Simulation summary

cubic CoAl(110)/tetragonal Ga<sub>2</sub>AsP(100) [zincblende (110)] stack / r2SCAN+rVV10 / minimum interfacial distance 2.20 angstrom / dipole potential step across the interface 0.758 eV
α-Ta(110)/monoclinic Cu<sub>2</sub>SiS<sub>3</sub>(010) stack / r2SCAN+rVV10 / minimum interfacial distance 2.38 angstrom / dipole potential step across the interface 0.292 eV